{"formula": "amorphous InGaZnO_x (In/Ga/Zn molar ratio 1/4/1)", "case": "O atom (bonded to 3 Ga; 3.50 Å from the defect) at interstitial H (charge +1; as a hydroxyl; nearest metals Zn at 2.5 Å, Ga at 2.5 Å, Ga at 2.6 Å, Zn at 2.6 Å and Ga at 2.7 Å)", "xc": "r²SCAN", "remark": "such values missed their lab check; a learned potential made the glass; the sign means little, as η is near 1", "¹⁷O C_Q [MHz]": 5.64, "electric field gradient asymmetry parameter": 0.96}
{"formula": "gaseous AsMe2(NEtMe)", "case": "name: (ethylmethylamino)dimethylarsine", "xc": "ωB97X-D3(BJ)", "energy of zero-point vibrations [eV]": 5.064}
{"formula": "amorphous InGaZnO_x (In/Ga/Zn molar ratio 2/3/1)", "case": "O atom (bonded to 2 In, 1 Ga and 1 Zn at 1.85 to 2.24 Å), sample 3, generated by quenching, no defect introduced", "xc": "LAK on r²SCAN geometries", "remark": "such values missed their lab check; a learned potential made the glass", "¹⁷O C_Q [MHz]": -2.56}
{"formula": "gaseous Pt(OH)(dmap)", "case": "name: (1-dimethylamino-2-propoxo)(hydroxo)platinum", "xc": "binary-encounter-Bethe (BEB) theory on G0W0 levels//ωB97X-D3(BJ)", "remark": "not checked against measurements", "peak value of the total electron ionisation cross-section Q_ion [Å²]": 28.6, "electron energy at the peak of the ionisation cross section [eV]": 76}
{"formula": "Al(CH3CH(CH2)CH3) adsorbed at the Al/Ru-terminated (110) face of RuAl", "xc": "rev-vdW-DF2", "net QTAIM charge on the adsorbate [e]": 1.03, "adsorption-induced work function shift Δφ for a surface area of 1.01 nm² per adsorbate [eV]": -0.39, "ω_max of the adsorbate (harmonic) [cm-1]": 3001}
{"formula": "AlN(10-10), with one OH on each top Al and one H on each top N", "case": "band of the O-H stretch of weakly hydrogen-bonded OH bonded to Al (3 modes per cell) at the reacting site before the step O-H* + Hf(NMe2)4 → O-Hf(NMe2)3* + HNMe2, 0.9 nm² cell", "xc": "r²SCAN+rVV10", "remark": "not checked against measurements", "surface-normal component of the infrared intensity per cell [km/mol]": 42}
{"formula": "SiH2Cl2 adsorbed on Ni/Si-terminated NiSi(111) precovered with 1.9 (EtCp) per nm²", "case": "1.54 nm² cell", "xc": "r²SCAN+rVV10//rev-vdW-DF2", "remark": "the same calculation in rev-vdW-DF2 missed its lab check on clean surfaces; an adsorbed state may be short-lived", "E_ads (negative if bound) [eV]": -0.48}
{"formula": "Ta(CH3O)4N* → Ta(CH3O)3N* + CH3O* on the N-terminated ε-TaN(10-11) surface", "xc": "optB88-vdW//rev-vdW-DF2", "remark": "the same calculation in rev-vdW-DF2 missed its lab check", "activation barrier relative to the adsorbed reactant [eV]": 0.33}
{"formula": "interstitial O in a non-crystalline In-Ga-Zn mixed oxide (In:Ga:Zn = 2:1:3 by moles of metal)", "case": "at a site where it rests at charge 0 as a peroxide ion, with O bonded to Zn at 1.98 Å, Zn at 2.06 Å, Zn at 2.07 Å, and O bonded to Zn at 1.92 Å, In at 2.20 Å, Fermi level at the conduction band minimum, against ½O2", "xc": "HSE06", "remark": "a learned potential made the glass; not checked against measurements, and a related check on crystals missed; one site in one model", "formation energy at charge 0 [eV]": 0.63, "formation energy at charge -2 [eV]": -0.96}
{"formula": "Mo2C", "sg": "Pbcn", "case": "Pd on Mo's site", "xc": "PBEsol on r²SCAN geometries", "remark": "not checked against measurements", "solution energy of Pd relative to bulk Pd and bulk Mo [eV]": 1.56}
{"formula": "Si(111), with one F on each top Si atom", "case": "removal of one surface atom as SiF(g), 1.15 nm² cell", "xc": "HSE06//r²SCAN+rVV10", "remark": "not checked against measurements; an upper bound", "ΔE_rem (minimum over sites found, any ligands supplied by the surface) [eV]": 6.03}
{"formula": "amorphous InGaZnO_x (In/Ga/Zn molar ratio 3/1/1)", "case": "In atom (bonded to 6 O at 2.12 to 2.25 Å) (the lower in coupling of 2 such), sample 7, generated by quenching, no defect introduced", "xc": "r²SCAN with semicore states", "remark": "such values missed their lab check, which had only other elements; a learned potential made the glass", "¹¹⁵In C_Q [MHz]": -171}